DFT results

According to r²SCAN on r²SCAN+rVV10 geometries, a surface N atom (bonded to 2 H and Si, and to Hf of the adsorbate; donating 2 H bonds to N; 0.8 Å below the adsorbate-free surface's top heavy atom) beside intact adsorbed Hf(NMe2)4 on Si₃N₄ (amorphous, 4.3 NH₂ + 4.3 NH per nm²) (at a coverage of 0.86/nm²) (remark: one small patch, and a learned potential made the glass; the surface is metastable, as it has a lower form; a bond of the surface opens) has a ground-state Bader charge of N of -1.74 e and a q_Bader(N) with the core hole (hole charge included) of -1.50 e.
According to r²SCAN on r²SCAN+rVV10 geometries, an N atom (in C4H10NSi; bonded to 2 C and Si, and to Ru of the surface) of reacted SiH3(NEt2) (split into C4H10NSi (on Ru) and 3 × H (on Ru)) on Ru(0001) (clean surface) (at a coverage of 0.99/nm²) (remark: other products may be lower) has a ground-state Bader charge of N of -1.41 e, a q_Bader(N) with the core hole (hole charge included) of -1.29 e and a Bader electrons gained by the adsorbate upon core-hole creation (overestimates the charge transfer) of 0.81.
According to r2SCAN, a vacancy of N in BN (F-43m) (charge +1, atom: N with 4 B at 1.52 to 1.59 Å, 2.5 Å from the defect) (remark: the vacancy's electrons may be shared out unevenly) has a ground-state Bader charge of N of -2.21 e and a defect-induced change in the Bader charge on nitrogen of -0.02 e.
According to r2SCAN, (111) cleavage with N occupying interstitial sites on the fracture plane in Si (Fd3̄m) (N coverage 1.95 atoms nm⁻² or 1 per 4 primitive 1×1 cells of the plane, no net cell charge, cut through a 2.36 Å interlayer gap, N embedded in the bulk before separation) has a q_Bader(N) of -2.37 e, a closest N-Si contact of 1.716 Å, a N magnetic moment of 0.05 μB and a length increase ΔL perpendicular to the sheet of 0.04 Å.
At the r²SCAN on r²SCAN+rVV10 geometries level, a surface N atom (bonded to 5 Ti, and to Si of the adsorbate; 0.3 Å above the adsorbate-free surface's top heavy atom) beside intact adsorbed Si2Cl6 on clean TiN(100) (at a coverage of 0.86/nm²) (remark: partly dissociated, with a bond stretched by over 18%) shows a ground-state Bader charge of N of -2.00 e and a q_Bader(N) with the core hole (hole charge included) of -1.62 e.
At the r²SCAN on r²SCAN+rVV10 geometries level, an N atom (bonded to 2 C and Hf; accepting an H bond from O) of intact adsorbed Hf(NEtMe)4 on dehydrated amorphous SiO₂ with strained, exposed Si sites and 1.4 free OH/nm² (at a coverage of 0.69/nm²) (remark: one small patch, and a learned potential made the glass; the surface is metastable, as it has a lower form; at best metastable, as a reacted form is lower) shows a ground-state Bader charge of N of -1.29 e, a q_Bader(N) with the core hole (hole charge included) of -1.19 e and a Bader electrons gained by the adsorbate upon core-hole creation (overestimates the charge transfer) of 0.11.
According to r²SCAN on r²SCAN+rVV10 geometries, an N atom (bonded to N and C) of gaseous 1,3-diisopropyltriazene (Htriaz) (isolated molecule) has a ground-state Bader charge of N of -0.44 e and a q_Bader(N) with the core hole (hole charge included) of -0.69 e.
At the r²SCAN on r²SCAN+rVV10 geometries level, a surface N atom (bonded to 2 H and N; accepting 2 H bonds from N; 1.1 Å above the adsorbate-free surface's top heavy atom) beside reacted XeF2 (split into Xe (with no bond to the surface), F (with no bond to the surface) and F (on Al)) on AlN(0001) with its top Al layer fully capped by NH₂ and NH₃ in a 3:1 ratio (at a coverage of 1.00/nm²) (remark: the slab has an unscreened polarization field; other products may be lower) shows a ground-state Bader charge of N of -0.81 e and a q_Bader(N) with the core hole (hole charge included) of -0.96 e.